Within HSE06 on r²SCAN geometries, bulk InP (F-43m) in which 3.7% of the indium sites are occupied by magnesium (impurity density 7.3×10²⁰ cm⁻³) (neutral dopants in a periodic supercell, lattice constants fixed at the undoped r2SCAN+rVV10 values, without SOC) (remark: this method missed its lab check) is found to have an increase in the optical absorption threshold energy of 0.400 eV, a hole optical mass of 0.514 m_0 and a bare plasma energy of 1.40 eV.
Within r²SCAN, wurtzite-type AlN with zinc substituted on 8.33% and hafnium on 8.33% of the cation sites ((0001) film, εxx = εyy = +1%, single SQS cell (Al40Zn4Hf4N48)) (remark: not checked against measurements) is found to have an a of 3.197 Å and a c-axis lattice constant of 4.979 Å.
CH3-covered Al-terminated Al3Ta(110) (1.4 nm² of surface per periodic cell) was studied in rev-vdW-DF2 (remark: the surface itself rearranges; may be far too high, as forms that rebuild the surface were set aside), where its work function at an adsorbate density of 12.9 nm⁻² equals 4.49 eV and its mean atoms-in-molecules (Bader) net charge per adsorbate at 12.9 per square nanometre equals -0.75 e.
tetragonal (P42/nmc) Hf0.5Zr0.5O2 with Co on 9.38% of the cation sites and compensating vacancies on 4.69% of the O sites (stress-free, one quasi-random Zr15Hf14Co3O61 cell) was studied in HSE06 on r²SCAN+rVV10 geometries (remark: the same calculation in r2SCAN+rVV10 missed its lab check), where its energy relative to the polar orthorhombic Pca2_1 phase equals -21.3 meV per formula unit.
a stack of 5 MoS2 monolayers arranged as AbA BaB AcA BaB AbA (sites labeled bottom to top, uppercase for anions and lowercase for cations) was studied in HSE06 on r²SCAN+rVV10 geometries (remark: not checked against measurements), where its difference in mean electrostatic potential at the atomic sites (layer 2 minus layer 1, counted from the bottom) equals 6.8 mV, its difference in mean electrostatic potential at the atomic sites (layer 3 minus layer 2, counted from the bottom) equals -49.6 mV, its difference in mean electrostatic potential at the atomic sites (layer 4 minus layer 3, counted from the bottom) equals 49.6 mV and its difference in mean electrostatic potential at the atomic sites (layer 5 minus layer 4, counted from the bottom) equals -6.7 mV.
Within HSE06 (partly with r²SCAN force constants) + T-matrix and Boltzmann transport, Au on Zn's site in ZnInGaO4 [R3m] (ordered model, charge +1, no free-carrier scattering, 1e20 defects/cm³, averaged over directions) (remark: the same calculation in r2SCAN missed its lab check on dopants that give free carriers; the defect's scattering is probably a little low; the real, disordered material conducts heat much less well) is found to have a κ_lat at 300 K with the defect modeled as a pure force-constant perturbation of 19.7 W m-1 K-1.
Within r²SCAN+rVV10, C2/m β-Ga2O3 as a free-standing (-201) film of 2 cation layers (bare slab, Miller indices for a 12.2 × 3.0 × 5.8 Å cell) (remark: not checked against measurements; the film left that phase as it relaxed, and what it became depends on the search; the k-mesh can miss a band edge) is found to have an ionisation energy I measured to the upper of the slab's two vacuum levels of 8.25 eV, an ionization energy (IE) on the side with the lower vacuum energy of 6.98 eV, an E_vac − E_CBM at the surface with the higher vacuum level of 5.60 eV, an electron affinity (EA) on the lower-vacuum-level side of 4.33 eV and a computed bandgap (counting any surface states) of 2.65 eV.
the aqueous cleavage of the Si-H bond of Si(AsH2)(SiH3)(OH)-H (a cluster model of silicon with arsenic) by F⁻ (explicit solvation by 3 further H2O, 1 mol dm⁻³ etchant, by an associative mechanism) was studied in LC-ωPBE-D3(BJ)/SMD//B3LYP-D4 (remark: this method missed its lab check; in ωB97M-V/SMD it lies below a neighboring minimum, so is no barrier from that side), where its Gibbs free energy change at 25 °C from the isolated reactants to the third transition state (transfer of hydrogen) equals 66.9 kJ mol⁻¹.
A neutral Ge atom on Si's site in clean Si(001)-2×1, calculated in a cell of four dimers (calculated in a cell of 1.18 square nanometers) was studied in HSE06-D3(BJ)//r²SCAN+rVV10 (remark: its k-points omit Γ, so the gap may be too wide), where its computed gap of the thin slab with its surface states (with Ge in the top atomic layer) equals 0.79 eV, its highest occupied level of the slab (with Ge in the top atomic layer, relative to vacuum) equals -5.43 eV, its lowest unoccupied level of the slab (with Ge in the top atomic layer, relative to vacuum) equals -4.64 eV, its computed gap of the thin slab with its surface states (with Ge in the second atomic layer) equals 0.83 eV, its highest occupied level of the slab (with Ge in the second atomic layer, relative to vacuum) equals -5.49 eV and its lowest unoccupied level of the slab (with Ge in the second atomic layer, relative to vacuum) equals -4.66 eV.
Boron replacing oxygen in rutile titanium(IV) oxide (dopant-favourable growth limit, (Δμ_B, Δμ_O) = (-0.83, -3.71) eV with respect to the elements) was studied in r²SCAN with HSE06 band edges + a polaron self-interaction correction (remark: not checked against measurements), where its E_f(q = +4, EF = E_VBM) equals -10.34 eV.
Ta(NH)Br2* dissociation into TaBr2* + NH* on the nitrogen-terminated (10-11) surface of ε-TaN was studied in harmonic transition-state theory on RPBE//rev-vdW-DF2 (remark: the saddle has no imaginary mode on a rigid slab), where its lg(k_fwd/s⁻¹) at 200 °C equals 1.3, its lg(k_fwd/s⁻¹) at 300 °C equals 3.2, its lg(k_fwd/s⁻¹) at 400 °C equals 4.6 and its log10 kb (s⁻¹ per site, unit coverages) at 300 °C equals 7.4.
One H2O molecule in amorphous Si4O5N2 was studied in PBE0-D3(BJ) on r²SCAN+rVV10 geometries (remark: not checked against measurements; a learned potential made the glass; for the intact gas, which may also react with the glass), where its median over 5 cells of the minimum solution energy (relative to the free gas, negative if bound) equals -0.59 eV.